Simulation summary

According to DFT-PBE, thortveitite-type O7P2Zn2 has a calculated direct gap Eg,dir of 4.112 eV.